First-principles data

HSE06 hybrid DFT run on diamond cubic Si (Fd-3m), In on Si's site next to Pt on Si's site, net spin 0 μB at charge +1 and 1 μB at charge 0 finished: transition level above valence band (+1/0) = 0.40 eV, transition level below conduction band (+1/0) = 0.74 eV
DD-PBE0 on r²SCAN geometries run on an extra Pt atom in amorphous Si3N4, mean over cells' lowest sites (remark: not checked against measurements; a learned potential made the glass; the guest binds to a flaw of the glass in some cells; charge or spin leaves the guest in some cells) finished: transition level above valence band (0/-1) = 3.35 eV
r²SCAN+rVV10 run on Pt on S's site in free-standing monolayer 1T-HfS2 (remark: the same atoms are lower as another defect; an unsure charge correction; such values missed their lab check) finished: transition level above valence band (+2/0) = -0.28 eV, transition level below conduction band (+2/0) = 1.91 eV, transition level relative to the vacuum level (+2/0) = -6.99 eV
r2SCAN meta-GGA run on additional nickel atom in the amorphous LaAlO3 matrix, mean over the most stable site of each cell (remark: not checked against measurements; a learned potential made the glass; charge or spin leaves the guest in some cells) finished: transition level above valence band (0/-1) = 3.88 eV
DD-RSH-CAM run on cubic AsB, Pt interstitial (remark: a lower state may be missing; spin-orbit coupling matters here, and is left out; less sure for a partly filled d or f shell; this method missed its lab check) finished: transition level above valence band (+1/0) = 0.26 eV, transition level below conduction band (+1/0) = 1.53 eV
HSE06 hybrid DFT run on alpha-Al2O3, vacancy-Ca pair (V_{O}–Ca_{Al}), energetically preferred configuration in each charge state (remark: not checked against measurements) finished: transition level above valence band (+1/0) = 4.02 eV, pressure coefficient of the transition level's height above the valence band (+1/0) = -4 meV/GPa, pressure coefficient of the transition level's depth below the conduction band (+1/0) = 56 meV/GPa
HISS run on monoclinic HfO2, La-C pair (La_{Hf}–C_{O}), O site with 3 Hf ligands, mean bond length 2.08 Å, net spin moment 2 μB when the charge is +1 and 1 μB when it is 0, metastable geometry at charge 0 (remark: it has rearranged away from the named sites; one charge is never the lowest (negative U); this method missed its lab check) finished: transition level above valence band (+1/0) = 3.72 eV, transition level below conduction band (+1/0) = 2.86 eV
DD-RSH-CAM run on zircon-type O4SiZr, Ru at the Si position (remark: less sure for a partly filled d or f shell; the carriers may be the host's own; a charge may not be stable) finished: transition level above valence band (+3/+2) = 0.86 eV, transition level below conduction band (+3/+2) = 7.14 eV, transition level above valence band (-3/-4) = 7.66 eV, transition level below conduction band (-3/-4) = 0.34 eV